Computed values

Calculations on the point defect Cd_Si in zinc-blende Si0.5Ge0.5 (an ordered alloy, charge -1, spin 1/2, about Cs symmetry, nucleus: Ge with 4 Si at 2.40 to 2.41 Å, 3.79 Å from the atom with the most spin, mean of 2 alike) with r²SCAN on HSE06 geometries (remark: sensitive to the k-mesh; the isotropic part lacks core polarization) yield an isotropic ⁷³Ge hyperfine constant of -7.94 MHz and a ⁷³Ge axial hyperfine parameter b (defined by A∥ = a + 2b) of -2.12 MHz. Calculations on As on N's site next to F on N's site in wurtzite GaN (space group P63mc) (charge +1, spin 1/2, about C1 symmetry, nucleus: Ga with 2 N at 1.92 Å and 1 As at 2.28 Å, with the most spin) with PBEsol on HSE06 geometries (remark: this charge is never the stable one) yield a ⁶⁹Ga nuclear quadrupole coupling eQV_zz/h of 36.9 MHz and a N↑ − N↓ in the atom's Voronoi cell of 0.284 electrons. Calculations on an In atom (bonded to 6 O; 2.67 Å from the defect) at interstitial H (charge +1; as a hydroxyl; nearest metals Zn at 2.4 Å, Ga at 2.5 Å, In at 2.7 Å, In at 2.7 Å and In at 3.0 Å) in amorphous In-Ga-Zn oxide (In:Ga:Zn = 5:1:6) with HSE06 on r²SCAN geometries (remark: such values missed their lab check, which had only other elements; a learned potential made the glass; includes a lasting rearrangement of the glass) yield a ¹¹⁵In NMR quadrupolar coupling parameter C_Q of 102 MHz. With DFT-LDA, we obtain for wurtzite-structure ZnS with 50% of its cation sites occupied by Mg (zero stress, one Zn24Mg24S48 special quasirandom structure (SQS)) (remark: not checked against measurements) an open-circuit longitudinal sound velocity along the c axis of 6.16 km/s. Calculations on N_O defect near the interface between amorphous Al2O3 and the amorphous InGaZnO4 beneath it (0.6 Å from interface 2 in a-InGaZnO4, coordinated by 1 Al, 1 Ga and 1 In) with HSE06 hybrid DFT (remark: one site in one model; shallow levels aren't counted; includes a wider rearrangement of the stack; a more oxidized form may be more stable; its depth differs with its charge) yield a stable charge state at the VBM of amorphous InGaZnO4 of 5 e and a q(E_F = E_CBM), a-InGaZnO4 of -1 e. Calculations on the first transition state in the aqueous cleavage of the Sn-O bond of Sn(OH)3-OZn(OH)(H2O)2 (a cluster model of an oxide of In, Ga, Zn or Sn, such as IGZO or ITO) by HF2⁻ (3 further explicit waters, etchant at 1 mol/L, a path on which the metal first binds the new group; at this point: Sn-F forms) with ωB97M-V/SMD//B3LYP-D4 yield a Sn-O Wiberg bond order (bond to the leaving group) of 0.51. With LAK on r²SCAN geometries, we obtain for an O atom (bonded to 2 Ga and 2 Zn; 3.87 Å from the defect) at interstitial H (charge -1; as H on metal; nearest metals Zn at 1.6 Å, Zn at 1.8 Å, Zn at 3.1 Å, Zn at 3.2 Å and Ga at 3.3 Å) in non-crystalline Ga-Zn oxide of metal composition Ga:Zn = 1:5 (remark: such values missed their lab check; a learned potential made the glass; usually not the lowest form at this charge; the sign means little, as η is near 1) a ¹⁷O C_Q of -3.65 MHz. With r2SCAN meta-GGA, we obtain for the point defect Tc_Sn in tetragonal rutile tin(IV) oxide (spin magnetic moments of 1 and 2 μB in charge states +2 and +1, respectively) a generalized coordinate change ΔQ, charge states +2/+1 of 1.22 amu^½ Å and a largest single-atom relaxation between charge states +2 and +1 of 0.06 Å. Calculations on the aqueous TaO(OH)2-OTaO(OH)2 + Cl⁻ reaction (Ta–O cleavage, Ta2O5 cluster model) (3 additional explicit waters, etchant concentration 1 mol/L, via initial coordination of the entering group to the metal) with PBE0-D3(BJ)/SMD//B3LYP-D4 (remark: this method missed its lab check; includes the metal's uptake of water; the metal may hold too few waters; forms with a further bridge, which can be much lower, were left out) yield a ΔG(separated reactants → product complex) at 25 °C of -24.4 kJ/mol. With r2SCAN meta-GGA, we obtain for the Cl_O–Si_Zr pair in baddeleyite (zirconium(IV) oxide) (net charge +1, at the O lattice position having 3 Zr atoms 2.05 to 2.16 Å away) (remark: such values missed their lab check) an initial-state shift in O 1s core-electron binding energy (ΔCEBE) from its perfect-crystal value, for a single atom 5.3 Å from the defect center of 0.32 eV and an initial-state shift in O 1s core-electron binding energy (ΔCEBE) from its perfect-crystal value, for a single atom 5.5 Å from the defect center of 0.33 eV. Calculations on the S_O–Sc_Hf pair in monoclinic hafnium(IV) oxide (net charge +3, at the O lattice position having 3 Hf atoms 2.04 to 2.14 Å away) with r2SCAN meta-GGA (remark: such values missed their lab check) yield an initial-state shift in O 1s core-electron binding energy (ΔCEBE) from its perfect-crystal value, for a single atom 1.9 Å from the defect center of 2.52 eV, an initial-state shift in O 1s core-electron binding energy (ΔCEBE) from its perfect-crystal value, for a single atom 2.3 Å from the defect center of 0.68 eV, an initial-state shift in O 1s core-electron binding energy (ΔCEBE) from its perfect-crystal value, for a single atom 2.4 Å from the defect center of 0.32 eV, an initial-state shift in O 1s core-electron binding energy (ΔCEBE) from its perfect-crystal value, for a single atom 2.7 Å from the defect center of 2.95 eV, an initial-state shift in O 1s core-electron binding energy (ΔCEBE) from its perfect-crystal value, for a single atom 2.8 Å from the defect center of 0.98 eV and an O 1s binding-energy shift from the defect-free crystal in the initial-state approximation (average of 2 atoms 2.9 Å from the defect center) of 0.50 eV. With RPBE//r²SCAN+rVV10, we obtain for the ligand transfer F* + HfCl4 → Cl* + HfFCl3, which hands Cl to a top Li atom (originally bonded to 5 F) on LiF surface with (100) orientation (simulation cell with a 1.18 nm² cross-section parallel to the surface) (remark: not checked against measurements) an adsorption energy E_ads prior to reaction, with negative values for exothermic adsorption of 0.03 eV and an energy change of reaction, separated reactants to products after desorption of 0.21 eV.